Computed values

scattering in proportion to the density of states in r²SCAN with spin-orbit coupling run on hexagonal OPbRa₃ in P6₃/mmc, hexagonal, temperature: 300, doping: 18 finished: thermopower at 300 K for electron doping of 10¹⁸ cm⁻³ (scattering rate ∝ DOS) = 96 uV/K, S (p = 10¹⁸ cm⁻³, T = 300 K, τ⁻¹ ∝ DOS) = 144 uV/K